Simulation summary

MACE-MPA-0 (machine-learned potential) gives Ba$_{2}$LaAg$_{5}$O$_{6}$ (space group C2/m) a Voigt–Reuss–Hill shear modulus of 20.25 GPa and a Hill-averaged Young's modulus of 55.55 GPa.
rVV10 gives Ge$_{8}$SSe$_{4}$Te$_{3}$ (space group Pm) (remark: doubtful: it includes the strain energy of another functional's geometry) a ΔH$_{f}$ of -0.19 eV atom⁻¹.